Within SevenNet-l3i5 (machine-learned potential), ZrCoZnIn [F-43m] (remark: without LO-TO splitting) is found to have a maximum zone-center phonon frequency (no LO-TO splitting) of 170 cm^-1.